| Compound | Space group | Case | Method | Remark | Result |
|---|---|---|---|---|---|
| carbon dioxide | Cmce | at 0.5 GPa | rVV10 | - | harmonic mean of the directional hole effective masses 2.624 m_e |
| intermetallic Ti$_3$RuCoCu | I4/mmm | - | DFT (PBEsol) | - | volume per atom 13.6 Å³ per atom |
| CrTa2NbN4 | R3m | - | DFT (PBEsol) | doubtful: this method may have relaxed the cell to another structure than the given one | net spin moment 0.03 Bohr magnetons per atom |
| lithium calcium silver chloride LiCa$_2$AgCl$_6$ | R3 | at 1 GPa | PET-OMat-S (machine-learned potential) | - | volume per atom 24.4 Å³ per atom |
| hafnium magnesium titanium phosphide HfMgTi$_2$P$_2$ | I4mm | - | SevenNet-0 (machine-learned potential) | - | incompressibility 113 GPa |
| P$_4$SO$_6$ | P2$_1$/c | at 2 GPa | PET-OMat-S+D3(BJ) (machine-learned potential) | - | volume per atom 14.3 Å³ per atom |
| L12-ordered Fe$_3$Pt | - | - | r2SCAN meta-GGA | doubtful: the cells may differ in a second way, such as a distortion that only some of them made, so their differences needn't come from the stated change | mean density of states in a window of roughly ±0.2 eV centred on E$_F$ 0.959 states/eV per atom |
| Cs2Sb2TeSe3 | P1 | - | B3LYP | - | calculated band gap 2.48 eV |
| cesium barium cadmium arsenide Cs$_2$BaCdAs$_2$ | I4mm | - | HSE06 hybrid DFT | - | energy relative to the ordered P-4m2 structure 9.557 meV per atom |
| intermetallic MnCo$_2$Pb | Fm-3m | at the lattice parameters of MnCo$_2$Sn | r2SCAN meta-GGA | - | net spin moment 1.33 Bohr magnetons per atom |
| intermetallic TaNbCo$_5$Ni | P4/mmm | - | DFT (PBEsol) | - | mean density of states in a window of roughly ±0.2 eV centred on E$_F$ 0.997 states/eV per atom |
| HfZrMo2N4 | P3m1 | - | PET-OMat-S (machine-learned potential) | doubtful: it includes the strain energy of another functional's geometry | E$_{form}$ -0.77 eV/atom |
| indium gallium antimonide InGa$_2$Sb$_3$ | Imm2 | - | DFT (PBEsol) | - | E$_{form}$ -0.10 eV/atom |
| C2H3AuClN | P21/m | at 2 GPa | evGW0@r2SCAN | - | calculated lowest direct bandgap 5.655 eV |
| CoPt2Cu | P4/mmm | - | EAM (force field) | - | stiffness matrix element C44 89.61 GPa; Poisson's ratio (Hill) 0.372; polycrystalline longitudinal elastic wave velocity v$_l$ 4.210 km/s; transverse acoustic velocity v$_T$ in polycrystalline form 1.898 km/s; Debye temperature Θ$_D$ from the average sound velocity 272.1 K |
| Na2RbAsF6 | Fm-3m | - | DFT (PBEsol) | - | volume per atom 19.4 Å³ per atom |